{"compound": "TiO₂ (rutile)", "system": "(101) film strained 25% of the way to the lattice of RhO2, space group P21/c, the ideal rutile cell's axes", "method": "r2SCAN+rVV10", "remark": "not checked against measurements", "a-axis length [Å]": 4.588, "lattice parameter b [Å]": 4.556, "lattice constant c [Å]": 2.954, "cell volume divided by the number of formula units [Å3]": 30.87, "max(abs(α − 90°), abs(β − 90°), abs(γ − 90°)) [°]": 0.2}
{"compound": "HF + Si(NH₂)₃(NHSi(NH₂)₃) → SiF(NH₂)₃ + Si(NH₂)₄ (in water)", "system": "undissociated molecules at 1 mol/L in pure water, no explicit solvent", "method": "LC-ωPBE-D3(BJ)/SMD//B3LYP-D4", "remark": "checked against only a few measurements; the continuum hydrates HF too weakly", "Gibbs free energy change for the reaction at 25 °C [kJ mol⁻¹]": -85.2}
{"compound": "scandium-doped ZrO₂ in the polar Pca2_1 phase, Sc on 6.25% of cation sites with compensating V_O on 1.56% of O sites", "system": "(111) film at +3% biaxial strain, one quasi-random Zr30Sc2O63 cell, single domain, axis 1 the long one and 3 along the polarization as counted from fluorite", "method": "DFT-PBEsol", "remark": "not checked against measurements; the polar phase is strongly distorted", "stiffness coefficient C44 [GPa]": 58, "stiffness coefficient C55 [GPa]": 10, "stiffness coefficient C66 [GPa]": 54}
{"compound": "Ruddlesden-Popper-type Ba₃Zr₂O₇", "system": "(001) film at 0% biaxial strain, space group Cmcm, the ideal Ruddlesden-Popper cell's axes a ≤ b", "method": "DFT-PBEsol", "remark": "the same calculation in r2SCAN+rVV10 missed its lab check; functionals give different space groups; r2SCAN+rVV10 missed a lab check of how strain shifts anatase's soft mode", "frequency of the soft mode polarized along a [cm⁻¹]": 93, "ω_soft (E ∥ b) [cm⁻¹]": 93, "soft phonon frequency for polarization along c [cm⁻¹]": 125, "proportion of the ionic dielectric response along a arising from the soft phonon": 0.35, "fractional soft-mode contribution to ε_ion along b": 0.35, "fraction of the c-axis ionic permittivity due to the soft mode": 0.13}